Relaxed structures from a DFT study of the aqueous cleavage of the Si-O bond of Si(OSiH3)(OH)2-OSiH3 (a cluster model of SiO2) by water; 2 further explicit waters

They can include metastable forms and fragments. Learned potentials proposed many of the starting structures.

The reactants' complex (14 H, 7 O and 3 Si atoms, singlet), relaxed in B3LYP-D4 in a continuum of water:
24
pbc="F F F"
O 0.727 -0.912 -1.363
Si -0.2 -0.92 -0.028
O -1.79 -0.772 -0.325
O 0.021 -2.332 0.731
Si 0.875 -3.715 0.989
O 0.278 0.303 0.972
Si 0.863 0.472 2.517
O -0.18 2.705 -0.549
O 0.844 1.386 -2.75
O -2.67 1.644 -1.111
H 0.773 -0.087 -1.92
H -2.145 0.104 -0.639
H 1.69 -3.557 2.217
H 1.761 -3.989 -0.167
H -0.083 -4.83 1.165
H 1.128 1.913 2.72
H 2.114 -0.308 2.67
H -0.143 -0.006 3.494
H 0.072 2.044 0.126
H 0.06 3.57 -0.185
H 0.498 2.001 -2.063
H 0.196 1.42 -3.47
H -1.854 2.177 -0.966
H -2.835 1.689 -2.065

The products' complex (14 H, 7 O and 3 Si atoms, singlet), relaxed in B3LYP-D4 in a continuum of water:
24
pbc="F F F"
O 0.625 -1.193 -1.627
Si -0.806 -0.75 -0.987
O -1.215 0.784 -1.449
O -1.928 -1.795 -1.497
Si -2.339 -3.271 -2.101
O 1.008 1.087 1.632
Si 1.453 1.295 3.222
O 2.659 0.064 -0.383
O -0.234 2.854 0.136
O -0.816 -0.74 0.642
H 1.432 -0.747 -1.25
H -1.168 1.009 -2.391
H -3.221 -3.955 -1.127
H -3.063 -3.076 -3.379
H -1.121 -4.083 -2.332
H 2.458 2.379 3.345
H 0.271 1.631 4.054
H 2.035 0.007 3.658
H -0.959 3.314 0.586
H 3.032 0.805 -0.884
H 2.176 0.479 0.367
H -0.67 2.206 -0.464
H -0.172 -0.146 1.094
H 0.563 1.843 1.137

An intermediate (14 H, 7 O and 3 Si atoms, singlet), relaxed in B3LYP-D4 in a continuum of water:
24
pbc="F F F"
O -0.936 0.966 0.434
Si 0.344 -0.072 0.148
O 0.191 -1.283 -0.97
O 0.083 -1.065 1.499
Si -0.107 -2.655 1.828
O 1.841 0.479 0.582
Si 2.769 0.234 1.924
O 0.68 1.128 -1.492
O -1.247 1.424 -3.261
O -3.081 1.343 -1.271
H -1.383 0.753 1.269
H 0.379 -1.071 -1.895
H -0.16 -2.814 3.303
H -1.37 -3.183 1.248
H 1.024 -3.464 1.304
H 3.097 -1.202 2.099
H 2.09 0.734 3.144
H 4.023 0.996 1.719
H 1.011 2.011 -1.265
H -0.05 1.254 -2.176
H -1.333 0.642 -3.828
H -2.029 1.397 -2.651
H -3.488 2.2 -1.073
H -2.348 1.247 -0.618

An intermediate (14 H, 7 O and 3 Si atoms, singlet), relaxed in B3LYP-D4 in a continuum of water:
24
pbc="F F F"
O 1.111 0.83 -1.177
Si -0.222 -0.13 -0.82
O -0.567 -1.562 -1.633
O -1.216 0.802 -1.919
Si -0.984 2.101 -2.872
O 0.729 -1.057 0.359
Si 0.677 -2.652 0.738
O 1.856 0.35 2.349
O -1.266 0.334 0.477
O -0.605 0.697 2.815
H 1.918 0.556 -0.719
H -1.154 -1.427 -2.39
H 0.034 1.861 -3.931
H -0.571 3.308 -2.105
H -2.272 2.415 -3.548
H 1.446 -2.826 1.999
H 1.308 -3.507 -0.299
H -0.708 -3.134 0.975
H 1.6 -0.156 1.53
H 2.294 1.158 2.037
H -1.965 0.941 0.191
H -0.939 0.509 1.798
H 0.428 0.61 2.758
H -0.932 -0.02 3.388

An intermediate (14 H, 7 O and 3 Si atoms, singlet), relaxed in B3LYP-D4 in a continuum of water:
24
pbc="F F F"
O -2.241 -0.563 -1.312
Si -0.902 -0.152 -0.324
O 0.081 -1.456 -0.715
O -0.628 1.285 -1.103
Si -1.245 2.122 -2.38
O 0.652 0.452 0.745
Si 1.611 1.777 0.348
O -1.661 -0.191 1.158
O 1.259 -3.115 1.134
O 1.313 -0.974 2.772
H -2.679 -1.405 -1.127
H -0.316 -2.035 -1.383
H -2.66 2.493 -2.141
H -0.432 3.354 -2.512
H -1.144 1.335 -3.633
H 2.17 1.632 -1.01
H 2.712 1.74 1.34
H 0.869 3.045 0.496
H 0.597 -1.04 3.423
H -2.598 -0.433 1.104
H 0.878 -2.552 0.417
H 2.136 -3.376 0.815
H 0.893 -0.091 1.581
H 1.335 -1.853 2.308
